{"compound": "SrZrAsPO8", "space_group": "Cm, #8", "method": "DFT-PBEsol", "remark": "doubtful: the cell and its end members may not have kept one structure", "energy of mixing from SrZrP2O8 and SrZrAs2O8 in the C2/m structure [meV/atom]": 3.529}
{"compound": "Hf2RuN3", "space_group": "I4/mmm, #139", "method": "HISS", "volume [Å³/atom]": 11.0}
{"compound": "V2InN", "space_group": "P6_3/mmc, #194", "method": "OFR2", "density of states within about 0.2 eV of the Fermi level [states/eV per atom]": 0.760}
{"compound": "WMoTiC3", "space_group": "P-6, #174", "method": "DFT (LDA)", "density of states within about 0.2 eV of the Fermi level [states/eV per atom]": 0.723}
{"compound": "Ni3Zn3Si", "space_group": "R-3m, #166", "system": "on the lattice of Ni3Zn3Ga", "method": "vdW-DF-C09", "computed band gap [eV]": 0.00}
{"compound": "ordered ScSe0.5S0.5", "space_group": "R-3m, #166", "method": "DFT-PBEsol", "lowest optical phonon at the zone centre (negative if imaginary) [cm⁻¹]": 171.0}
{"compound": "AuBiIn", "space_group": "F-43m", "method": "PET-OMat-S (machine-learned potential)", "lowest optical phonon at the zone centre (negative if imaginary) [cm⁻¹]": 77.72}
{"compound": "Sr4SnTe5", "space_group": "I4/mmm, #139", "system": "-0.75% uniaxial strain along [001]", "method": "DFT (r2SCAN)", "remark": "doubtful", "mean electronic relative permittivity": 9.018, "long-wavelength refractive index (mean over directions)": 3.003}